SnGeSeTe (space group P4mm) was studied in GGA-PBEsol, where its single-crystal elastic constant C44 equals 4.28 GPa and its VRH Poisson's ratio equals 0.308.

the hafnium nickel arsenide HfNi2As2 (space group P-3m1) was studied in PET-OMat-S (machine-learned potential), where its single-crystal elastic constant C44 equals 3.51 GPa and its VRH Poisson's ratio equals 0.440.

Ti2VSiC4 (space group P3m1) was studied in MACE-MPA-0 (machine-learned potential), where its single-crystal elastic constant C44 equals 42.59 GPa, its VRH Poisson's ratio equals 0.331, its isotropic aggregate VP equals 7.766 km/s, its polycrystalline transverse sound velocity equals 3.903 km/s and its Debye temperature from elastic wave velocities equals 567.7 K.

Zn2Ba2SiGe (space group P-6m2) was studied in PET-MAD-S 1.6 (machine-learned potential), where its single-crystal elastic constant C44 equals 30.18 GPa, its VRH Poisson's ratio equals 0.216, its isotropic aggregate VP equals 4.219 km/s, its polycrystalline transverse sound velocity equals 2.538 km/s and its Debye temperature from elastic wave velocities equals 278.1 K.

Within PET-OMat-S (machine-learned potential), HfTiAuCu (space group P4mm) is found to have a single-crystal elastic constant C44 of 86.53 GPa, a VRH Poisson's ratio of 0.278, an isotropic aggregate VP of 4.346 km/s, a polycrystalline transverse sound velocity of 2.409 km/s and a Debye temperature from elastic wave velocities of 311.0 K.

TiNiCuAl intermetallic (space group F-43m) was studied in vdW-DF-C09, where its single-crystal elastic constant C44 equals 119.5 GPa, its VRH Poisson's ratio equals 0.322, its isotropic aggregate VP equals 6.490 km/s, its polycrystalline transverse sound velocity equals 3.328 km/s and its Debye temperature from elastic wave velocities equals 473.9 K.

Within PET-OMAD-S (machine-learned potential), TiW3CN3 (space group P4mm) is found to have a single-crystal elastic constant C44 of 66.30 GPa, a VRH Poisson's ratio of 0.309, an isotropic aggregate VP of 5.817 km/s, a polycrystalline transverse sound velocity of 3.055 km/s and a Debye temperature from elastic wave velocities of 468.6 K.

Within SevenNet-0 (machine-learned potential), the rubidium actinium sulfide RbAcS2 (space group P63/mmc) is found to have a single-crystal elastic constant C44 of 12.50 GPa, a VRH Poisson's ratio of 0.230, an isotropic aggregate VP of 3.164 km/s, a polycrystalline transverse sound velocity of 1.873 km/s and a Debye temperature from elastic wave velocities of 190.7 K.